Calculated properties

Compound; Symmetry; Theory; Result
KNa2GaO3; Pnma; DFT (r2SCAN); "absolute value of eQV_zz/h at the sodium nucleus 2.82 MHz; highest Na NQR frequency 1.43 MHz; electric field gradient (EFG) V_zz at gallium nuclei -8.53 ×10²¹ V/m²; gallium electric field gradient (EFG) asymmetry parameter 0.22; absolute value of eQV_zz/h at the gallium nucleus 35.3 MHz; highest Ga NQR frequency 17.8 MHz"
Ca2Cu3ZnGe4; P-4m2; DFT (r2SCAN); "absolute value of eQV_zz/h at the zinc nucleus 3.95 MHz; highest Zn NQR frequency 1.18 MHz"
C10H12BrNO3S; P21; r2SCAN+rVV10; "absolute value of eQV_zz/h at the sulfur nucleus 4.74 MHz; highest S NQR frequency 2.39 MHz; electric field gradient (EFG) V_zz at bromine nuclei 75.1 ×10²¹ V/m²; bromine electric field gradient (EFG) asymmetry parameter 0.11; absolute value of eQV_zz/h at the bromine nucleus 561 MHz; highest Br NQR frequency 281 MHz"
CaNiOs2O8; Cmmm; r2SCAN+U; "absolute value of eQV_zz/h at the nickel nucleus 4.64 MHz; highest Ni NQR frequency 2.36 MHz"
RuMnCaO6; P312, #149; r2SCAN+U; "absolute value of eQV_zz/h at the manganese nucleus 5.05 MHz; highest Mn NQR frequency 1.51 MHz; electric field gradient (EFG) V_zz at ruthenium nuclei -0.79 ×10²¹ V/m²; ruthenium electric field gradient (EFG) asymmetry parameter 0.00; absolute value of eQV_zz/h at the ruthenium nucleus 8.79 MHz; highest Ru NQR frequency 2.64 MHz"
CaNa4Ge2Se6; C2, #5; r2SCAN+rVV10; "absolute value of eQV_zz/h at the germanium nucleus 25.4 MHz; highest Ge NQR frequency 4.23 MHz"
MnCa2GeO6; P2_1/c, #14; r2SCAN+U; "absolute value of eQV_zz/h at the manganese nucleus 2.58 MHz; highest Mn NQR frequency 0.722 MHz; electric field gradient (EFG) V_zz at germanium nuclei -0.36 ×10²¹ V/m²; germanium electric field gradient (EFG) asymmetry parameter 0.81; absolute value of eQV_zz/h at the germanium nucleus 1.73 MHz; highest Ge NQR frequency 0.272 MHz"
ZrCuLiSe3; P2_1/m, #11; DFT (r2SCAN); "absolute value of eQV_zz/h at the copper nucleus 8.72 MHz; highest Cu NQR frequency 4.42 MHz; electric field gradient (EFG) V_zz at zirconium nuclei 2.19 ×10²¹ V/m²; zirconium electric field gradient (EFG) asymmetry parameter 0.64; absolute value of eQV_zz/h at the zirconium nucleus 9.32 MHz; highest Zr NQR frequency 2.62 MHz"